Compound	Case	Method	Remark	Result
α-cristobalite SiO2(101) with 4.9 single silanols per nm²	band of the O-H stretch of hydrogen-bonded OH bonded to Si (the lower in wavenumber of 2 such; one mode per cell) at the reacting site after the step O-H* + SiMe2(NMe2)2 → O-SiMe2(NMe2)* + HNMe2, 1.6 nm² cell	PBEsol	not checked against measurements; the product may have lower forms	infrared intensity (per cell, field normal to the surface) 1400 km/mol
β-Si3N4(0001) with 6.0 NH2/nm² and 6.0 NH/nm²	band of the antisymmetric Si-N stretch of NH bonded to two Si (mixed with the rock of NH2 bonded to Si; one mode per cell) at the reacting site after the step N-H* + Hf(NEtMe)4 → N-Hf(NEtMe)3* + HNEtMe, 1.5 nm² surface cell	rev-vdW-DF2	not checked against measurements; the product may have lower forms	infrared intensity (per cell, field normal to the surface) 7.7 km/mol
bare Si(100), with buckled dimers (p(2×2))	band of the N-C stretch of CH2 bonded to C and N (mixed with the N-C stretch of CH3 bonded to N; the higher in wavenumber of 2 such; 2 modes per cell) at the reacting site after the step Hf(NEtMe)4 → Hf(NEtMe)3* + NEtMe*, 1.2 nm² cell	PBEsol	not checked against measurements; the product may have lower forms	infrared intensity (per cell, field normal to the surface) 8.6 km/mol
Ge(100)-(2×1), with one OH and one H on each dimer, and every OH on the same side of the row	band of the bend of OH bonded to Ge (4 modes per cell) at the reacting site before the step O-H* + HfCl4 → O-HfCl3* + HCl, 1.3 nm² cell	PBEsol	not checked against measurements; rough, from few k-points	infrared intensity (per cell, summed over both in-plane directions) 930 km/mol
bare m-HfO2(-111)	band of the symmetric C-H stretch of CH3 bonded to Si (3 modes per cell) at the reacting site after the step SiMe3(NMe2) → SiMe3* + NMe2*, 1.3 nm² surface cell	r2SCAN+rVV10	not checked against measurements; the product may have lower forms	infrared intensity (per cell, field normal to the surface) 2.1 km/mol
hydroxylated α-Al2O3(0001) (15.3 bridging OH/nm²)	band of the bend of OH bonded to two Al (the 4th highest in wavenumber of 4 such; one mode per cell) at the reacting site after the step O-H* + MoOCl4 → O-MoOCl3* + HCl, 1.4 nm² surface cell	r2SCAN+rVV10	not checked against measurements; the product may have lower forms; less sure, as it couples to atoms that were held	infrared intensity (per cell, field normal to the surface) 13 km/mol